DFT results

crystal, case, functional, remark, "segregation energy E_seg, referenced to the lowest-energy site in bulk Mo (negative means segregation is favorable) [eV]"
interstitial O at the asymmetric 52.2° grain boundary (3 -4 0)/(2 -11 10) (Σ75) in bcc Mo, "site ranked 2 of 142 from the most stable by a learned potential, 0.67 solute atoms per nm²", DFT (PBEsol), not checked against measurements, -2.59